Formula	System	Theory	Remark	Stable charge state at the VBM of GaAs [e]	Stable charge q at the GaAs conduction-band edge Fermi level position [e]
vacant As site close to the coherent, pseudomorphic In0.5Ga0.5P/GaAs(001) interface	2.1 Å into the GaAs from interface 1, at a site bonded to 4 Ga	DFT-HSE06	one site in one model; shallow levels aren't counted; the defect moves or rebonds away from this site	1	-3
interstitial H near the interface of pseudomorphic Al0.25Ga0.75As on GaAs(001)	7.0 Å into the GaAs from interface 2, bonded to 1 As + 1 Ga at charge +1, bonded to 1 Ga at charge -1	DFT-HSE06	one site in one model; shallow levels aren't counted; its depth differs with its charge	1	-1